Task: estimate the a search for hops corrected in HSE06 (with a learned potential, which alone relaxed some or all structures) result for DyAlO3 [Pnma] (ion: H, by: interstitial, directions: 3).
Answer: 3D migration barrier of interstitial H (HSE06) 0.66 eV

Q: What does a search for hops corrected in HSE06 (with a learned potential, which alone relaxed some or all structures) give for HfBaGe2O7 [P2_1/c] (ion: H, by: interstitial, directions: 3)?
A: The 3D migration barrier of interstitial H (HSE06) is 1.07 eV.

Task: estimate the HSE06 (on a learned potential's structures, which DFT didn't relax again where its forces were small, with any size correction from that potential's own relaxations, and in HSE06's lattice) result for scheelite scandium vanadate (ion: H, by: interstitial, directions: 3).
Answer: 3D migration barrier of interstitial H (HSE06) 0.64 eV

Task: estimate the HSE06 (on a learned potential's structures, which DFT didn't relax again where its forces were small, with any size correction from that potential's own relaxations, and in HSE06's lattice) result for corundum-type In2O3 [R-3c] (ion: H, by: interstitial, directions: 3).
Answer: 3D migration barrier of interstitial H (HSE06) 0.73 eV

Task: estimate the a search for hops corrected in HSE06 (with a learned potential, which alone relaxed some or all structures) result for Al2DyLaO6 [Pmn2_1] (ion: H, by: interstitial, directions: 3).
Answer: 3D migration barrier of interstitial H (HSE06) 0.70 eV

Q: What does a search for hops corrected in HSE06 (with a learned potential, which alone relaxed some or all structures) give for cubic strontium titanate (ion: H, by: interstitial, directions: 3)?
A: The 3D migration barrier of interstitial H (HSE06) is 0.30 eV.

Q: What does a search for hops corrected in HSE06 (with a learned potential, which alone relaxed some or all structures) give for scheelite-type CaMoO4 [I41/a] (ion: H, by: interstitial, directions: 3)?
A: The 3D migration barrier of interstitial H (HSE06) is 0.55 eV.

Q: What does a search for hops corrected in HSE06 (with a learned potential, which alone relaxed some or all structures) give for Ca2DyTaO6 [P21/c] (ion: H, by: interstitial, directions: 3)?
A: The 3D migration barrier of interstitial H (HSE06) is 0.68 eV.

Task: estimate the HSE06 (on a learned potential's structures, which DFT didn't relax again where its forces were small, with any size correction from that potential's own relaxations, and in HSE06's lattice) result for germanium dioxide [I-42d] (ion: H, by: interstitial, directions: 3).
Answer: 3D migration barrier of interstitial H (HSE06) 0.37 eV

Task: estimate the a search for hops corrected in HSE06 (with a learned potential, which alone relaxed some or all structures) result for pyrochlore indium germanate (ion: H, by: interstitial, directions: 3) (remark: here with no correction for the supercell's size).
Answer: 3D migration barrier of interstitial H (HSE06) 0.46 eV

Task: estimate the a search for hops corrected in HSE06 (with a learned potential, which alone relaxed some or all structures) result for PaDyO4 [P4/mmm] (ion: H, by: interstitial, directions: 3).
Answer: 3D migration barrier of interstitial H (HSE06) 0.63 eV

Q: What does HSE06 (on a learned potential's structures, which DFT didn't relax again where its forces were small, with any size correction from that potential's own relaxations, and in HSE06's lattice) give for tantalum borate [I4_1/amd] (ion: H, by: interstitial, directions: 3)?
A: The 3D migration barrier of interstitial H (HSE06) is 0.98 eV.

Task: estimate the HSE06 (on a learned potential's structures, which DFT didn't relax again where its forces were small, with any size correction from that potential's own relaxations, and in HSE06's lattice) result for gamma-iron orthosilicate [Fd-3m] (ion: H, by: interstitial, directions: 3).
Answer: 3D migration barrier of interstitial H (HSE06) 0.16 eV

Q: What does HSE06 (on a learned potential's structures, which DFT didn't relax again where its forces were small, with any size correction from that potential's own relaxations, and in HSE06's lattice) give for Sn3Ta4O16 [I-43m] (ion: H, by: interstitial, directions: 3)?
A: The 3D migration barrier of interstitial H (HSE06) is 0.80 eV.

Task: estimate the HSE06 (on a learned potential's structures, which DFT didn't relax again where its forces were small, with any size correction from that potential's own relaxations, and in HSE06's lattice) result for scheelite-type yttrium orthovanadate [I4_1/a] (ion: H, by: interstitial, directions: 3).
Answer: 3D migration barrier of interstitial H (HSE06) 0.61 eV

Task: estimate the HSE06 (on a learned potential's structures, which DFT didn't relax again where its forces were small, with any size correction from that potential's own relaxations, and in HSE06's lattice) result for VAcO3 [C2/c] (ion: H, by: interstitial, directions: 3).
Answer: 3D migration barrier of interstitial H (HSE06) 0.36 eV